DFT results

[HSE06 hybrid DFT] Cu₃CaSiGe₃O₁₂ [R3̄]: density = 6.097 g/cm³, mean distance to the nearest neighbour = 1.899 Å, lattice constant a = 10.10 Å, lattice constant c = 6.190 Å, mean distance from Ge to its 6 nearest neighbours = 1.893 Å, mean distance from Si to its 6 nearest neighbours = 1.816 Å
[r2SCAN+D3(BJ)-ATM] PtHf₃Se₈ [C2/m], 2D sheet, 2 ML: electron affinity = 4.94 eV
[PBEsol+SOC] LiNbO2 [P63/mmc], Mn substituting for Li, 1 in 8: net spin moment of the cell = 4.005 μB, largest spin moment on one atom = 4.102 μB, largest orbital moment on one atom, in size = 0.046 μB
[HSE06 hybrid DFT] Ba₃GeO [I4/mcm]: lattice constant a = 7.575 Å, lattice constant c = 10.78 Å, density = 5.377 g/cm³, mean distance to the nearest neighbour = 2.859 Å, mean distance from Ge to its 8 nearest neighbours = 3.616 Å
[GAM] CdGeP₂ chalcopyrite, As_P center, site fraction 1/16 (remark: doubtful: it includes the strain energy of another functional's geometry): substitution energy = 0.10 eV
[HSE06 hybrid DFT] Hf₂MgC [R3m]: density of states within about 0.4 eV of the Fermi level = 0.462 states/eV per atom
[OFR2] SnZn₂GeAs₄ [I4̄], In_Sn center, site fraction 1/5 (remark: doubtful: it includes the strain energy of another functional's geometry): substitution energy = 0.03 eV
[vdW-DF] CuScGe(101̄0) [P6̄2m], 16.7 Å thick film: work function = 2.83 eV